Within DD-PBE0 on HSE06 geometries, a Sn–vacancy defect pair (Sn$_{\mathrm{Ga}}$–V$_{\mathrm{Ga}}$) in GaN (charge -1, spin 1/2, about C1 symmetry, nucleus: Ga with 4 N at 1.92 to 1.95 Å, 1.93 Å from the atom with the most spin) (remark: the isotropic part lacks core polarization) is found to have an isotropic hyperfine parameter a(⁶⁹Ga) of -93.0 MHz and a Ga-69 dipolar hyperfine constant A$_{dip}$ (A∥ = A$_{iso}$ + 2A_dip) of 3.13 MHz.